| compound | system | method | remark | result |
|---|---|---|---|---|
| silicon-I | Nb interstitial, charge +2, spin 3/2, about Td symmetry, nucleus: Si with 4 Si at 2.35 to 2.36 Å, 4.54 Å from the atom with the most spin, mean of 12 alike | HSE06 hybrid DFT | sensitive to the k-mesh; the isotropic part lacks core polarization | isotropic ²⁹Si hyperfine coupling a -1.02 MHz; axial ²⁹Si hyperfine coupling b (A∥ = a + 2b) 0.12 MHz |
| SiO₂ glass with six Si atoms per OH group (represented by Si₃₆O₇₅H₆) | one H2O molecule, lowest-energy interstitial site of one cell, centre 1.99 Å from the nearest pristine host atom, shortest contact with the host O···H 1.74 Å, static configuration | r2SCAN+rVV10 | the glass is a bond-switching model | harmonic wavenumber of the guest with the glass held still (highest mode) 3740 cm-1; harmonic wavenumber of the guest with the glass held still (2nd highest mode) 3570 cm-1; harmonic wavenumber of the guest with the glass held still (3rd highest mode) 1640 cm-1; harmonic wavenumber of the guest with the glass held still (4th highest mode) 720 cm-1; harmonic wavenumber of the guest with the glass held still (5th highest mode) 560 cm-1; harmonic wavenumber of the guest with the glass held still (6th highest mode) 430 cm-1 |